## AlGaSc2N4 (space group P4/mmm, #123)
DFT (PBEsol) results
calculated energy gap: 0.32 eV